First-principles data

We ran AM05 on Ca2Zn2Sb2O (space group P63/mmc) and found that its theoretical minimum direct band gap is 1.319 eV. We ran r²SCAN on MgGeSbAsO8 (space group Cm) and found that its volume is 11.8 Å^3/atom. When ordered In0.25Ga0.5Al0.25Sb (space group Cm) is calculated with r2SCAN+rVV10, the CBM effective mass is 0.04 mₑ. We ran GGA-PBEsol on ScBiSe3 (space group P21/m) and found that its shear sound speed (polycrystalline) is 1.534 km/s and its θ_D^el is 169.5 K. When CsMgAs (space group P4/nmm) is calculated with GGA-PBEsol, the lowest q = 0 optical phonon frequency ν_opt (minus sign if imaginary) is 57.36 cm-1. We ran rSCAN on BaSnN2 (space group I-42d) and found that its volume is 18.5 Å^3/atom. When MnCd3Te4 (space group P-43m) is calculated with PBEsol+DMFT (remark: not the ground state), the largest long-lived d-shell local moment in the paramagnetic state is 4.831 Bohr magnetons and the maximum instantaneous local moment of a d shell is 4.849 Bohr magnetons. When C2F6O3 (space group P-1) (at p = 6 GPa) is calculated with r2SCAN+D3(BJ), the lowest q = 0 optical phonon frequency ν_opt (minus sign if imaginary) is 62.01 cm-1.